Calculated properties

B2GP-PLYP-D3(BJ)//ωB97X-D3(BJ) predicts that the gas-phase dissociative ionization e⁻ + WF6(SMe2) → WF5(SMe2)⁺ + F + 2 e⁻ (remark: not checked against measurements) has a thermochemical threshold energy at 0 K of 11.69 eV.
B2GP-PLYP-D3(BJ)//ωB97X-D3(BJ) gives the gas-phase dissociative ionization e⁻ + BHMe → BMe⁺ + H + 2 e⁻ (remark: not checked against measurements) a thermochemical threshold energy at 0 K of 11.81 eV.
B2GP-PLYP-D3(BJ)//ωB97X-D3(BJ) gives the gas-phase dissociative electron attachment e⁻ + TaHF4 → TaHF3 + F⁻ (remark: not checked against measurements) a thermochemical threshold energy at 0 K of 2.73 eV.
PBE0-D3(BJ)//ωB97X-D3(BJ) gives the gas-phase dissociative ionization e⁻ + ZnCp2 → ZnCp + Cp⁺ + 2 e⁻ (remark: not checked against measurements) a thermochemical threshold energy at 0 K of 10.69 eV.
B2GP-PLYP-D3(BJ)//ωB97X-D3(BJ) predicts that the gas-phase dissociative ionization e⁻ + EtNH2 → CH3CHNH2⁺ + H + 2 e⁻ (parent molecule: ethylamine) (remark: this method's mean absolute error is over its lab check's limit) has a thermochemical threshold energy at 0 K of 9.43 eV.
B2GP-PLYP-D3(BJ)//ωB97X-D3(BJ) predicts that SnF₄⁻ formation through loss of neutral PH₃ in DEA to gaseous SnF₄(PH₃) (remark: not checked against measurements) has a thermochemical threshold energy at 0 K of -1.84 eV.
ωB97M-V//ωB97X-D3(BJ) predicts that the gas-phase dissociative electron attachment e⁻ + Al(MeCp)Me → AlMe + MeCp⁻ (remark: not checked against measurements) has a thermochemical threshold energy at 0 K of 0.24 eV.
B2GP-PLYP-D3(BJ)//ωB97X-D3(BJ) gives the gas-phase ion-pair formation e⁻ + InMe2(CH2SiMe3) → InMe2⁺ + CH2SiMe3⁻ + e⁻ (remark: not checked against measurements) a thermochemical threshold energy at 0 K of 7.78 eV.
CCSD(T)//ωB97X-D3(BJ) gives the gas-phase dissociative electron attachment e⁻ + SbH2Me → SbHMe⁻ + H (remark: not checked against measurements) a thermochemical threshold energy at 0 K of 1.69 eV.
ωB97M-V//ωB97X-D3(BJ) predicts that the gas-phase ion-pair formation e⁻ + CoOF2 → CoOF⁺ + F⁻ + e⁻ (remark: not checked against measurements; unsure, as CCSD(T) disagrees; a ground state's spin is unsure; spin-contaminated) has a thermochemical threshold energy at 0 K of 10.63 eV.
CCSD(T)//ωB97X-D3(BJ) gives the reaction TeO₂(OH)(g) + e⁻ → TeO(OH)⁺(g) + O(g) + 2e⁻ (remark: not checked against measurements) a thermochemical threshold energy at 0 K of 11.14 eV.
CCSD(T)//ωB97X-D3(BJ) predicts that the reaction FeO(OH)₂(g) + e⁻ → Fe(OH)₂⁺(g) + O(g) + 2e⁻ (remark: not checked against measurements; some of this molecule's thresholds have a large triples correction) has a thermochemical threshold energy at 0 K of 11.99 eV.